DFT results

[LDA] trigonal CuSb2AlTe5 [P3m1, no. 156], neutral Te vacancy defect (site 1 of 5), 36-atom supercell (remark: doubtful: the average over energy may be far from the value at the Fermi level itself, and can even change the other way): electronic density of states near the Fermi level (within about 0.4 eV) = 0.286 states/eV per atom
[HSEsol] K4ZnP2 [R-3m]: calculated largest eigenvalue gap in the neighborhood of the Fermi level = 1.642 eV, calculated energy separation between the highest filled and lowest empty states = 1.642 eV
[GGA-PBEsol] monoclinic RhCo [C2/m, no. 12], (100)-oriented surface, 16.6 Å thick film: net magnetic moment μ = 1.14 μB per atom
[GFN1-xTB (tight binding)] rhombohedral ordered AlP0.75Sb0.125As0.125 [R3m, no. 160] (remark: doubtful: the cell and its end members may not have kept one structure): mixing enthalpy with respect to R3m Al4P3As and R3m Al4P3Sb = -0.370 meV/atom
[GGA-PBEsol] zincblende GaN, (110)-oriented surface, 7.9 Å thick film: average nearest-neighbor distance = 1.902 angstrom, slab thickness between the outermost nuclei = 6.427 angstrom, shortest nearest-neighbor distance = 1.844 angstrom
[GLLB-SC] rhombohedral BiSbSe2Te [R3m, no. 160]: m_h* (harmonic average over directions) = 0.151 m0
[GGA-PBEsol] orthorhombic IrCu5Al6 [Pmmm, no. 47], neutral Cu vacancy defect (next to 8 Al), 24-atom supercell: electronic density of states near the Fermi level (within about 0.4 eV) = 0.243 states/eV per atom
[GGA-PBEsol] tetragonal Ti2RuAl [P4/mmm, no. 123]: electronic density of states near the Fermi level (within about 0.2 eV) = 0.969 states/eV per atom, mean Fermi velocity ⟨v_F⟩ = 2.233 10⁵ m/s, Hill shear modulus = 54.01 GPa, VRH-averaged elastic modulus E = 145.7 GPa, elastic modulus C11 = 226.3 GPa, elastic modulus C12 = 125.8 GPa
[r²SCAN+D3(BJ)-ATM] Li2MgZrO4 [I-4m2], (100) surface, 4.2 Å film: conduction band minimum below the vacuum level = 1.15 eV
[GGA-PBEsol] YScIn2N4 [Pmmm], neutral N interstitial, 32-atom cell: net magnetic moment of the simulation cell (spin only) = 1 μ_B, largest single-site spin moment (m_max) = 0.151 μ_B
[GGA-PBE] monoclinic ordered ZrSi1.5Ge0.5 [C2, no. 5], (100)-oriented surface, 6.7 Å thick film: electronic density of states near the Fermi level (within about 0.2 eV) = 0.563 states/eV per atom
[Stillinger-Weber (force field)] metacinnabar (HgS), (110)-oriented surface, 8.3 Å thick film: surface energy per unit area = 0.66 J m-2
[optB88-vdW] tetragonal Ca2AsH [P4/mmm, no. 123], neutral As vacancy defect, 32-atom simulation cell, with respect to the elemental phases (remark: doubtful: it includes the strain energy of another functional's geometry): formation energy E_f = 4.63 eV
[LDA] rhombohedral CoNiSi4 [R-3m, no. 166], (11-20)-oriented surface, 3.8 Å thick film: electronic density of states near the Fermi level (within about 0.2 eV) = 0.511 states/eV per atom
[HSE06+D3(BJ)] orthorhombic Rb2SnO2 [P212121, no. 19], (100)-oriented surface, 5.9 Å thick film: ionization potential (IP) = 3.34 eV
[GGA-PBEsol] FeCo, (110)-oriented slab, thickness: approx. 10 Å: electronic density of states near the Fermi level (within about 0.2 eV) = 0.707 states/eV per atom, spin polarisation in the vicinity of the Fermi level = -51.66 %, largest single-site spin moment (m_max) = 2.822 μ_B